| Crystal | Symmetry | Case | Theory | m_e* (HSE06, lightest direction) [m0] | Maximum eigenvalue of the electron effective mass tensor at the HSE06 level [m0] | Assured electron density-of-states effective mass (HSE06) [m0] | Electron complexity factor (HSE06) | Assured HSE06 conduction-band complexity factor | Minimum vertical separation between the two lowest conduction bands near the CBM (HSE06) [eV] |
|---|---|---|---|---|---|---|---|---|---|
| rhombohedral thallium bismuth ditelluride (TlBiTe2) | R-3m | carriers: electrons | HSE | 0.11 | 0.36 | 0.19 | 1.7 | 1.4 | 1.27 |
| hexagonal RhSCl | P63mc | carriers: electrons | HSE | 1.06 | 2.32 | 1.97 | 4.2 | 2.9 | 0.13 |
| MgGeAs2 | I-42d | carriers: electrons | HSE | 0.11 | 0.12 | 0.11 | 0.9 | 0.9 | 0.22 |